Computed values

PBE+U gives CoFeCdSb$_2$P$_6$O$_{24}$ in R3 (remark: doubtful: it includes the strain energy of another functional's geometry) a mixing energy relative to CdFe$_2$Sb$_2$P$_6$O$_{24}$ and CdCo$_2$Sb$_2$P$_6$O$_{24}$ in the R-3 structure of 0.011 meV per atom.